At the ωB97X-D3(BJ) level, the reaction of Ti(CH3)Cl3 with Si2Cl6 to form Ti(SiCl3)Cl3 and SiCl3CH3 in the gas phase shows a length of the reacting Ti–C bond in the first reactant of 2.01 Å, a Mayer bond index for the Ti-C bond that reacts in the first reactant of 1.20, an atomic charge of Ti in the first reactant from Hirshfeld population analysis of 0.45 e, a Si-Si bond length (reacting bond, second reactant) of 2.31 Å, a Mayer bond order of the reacting Si–Si bond in the second reactant of 0.90 and a second reactant's Hirshfeld charge on the reaction-site silicon atom of 0.24 e.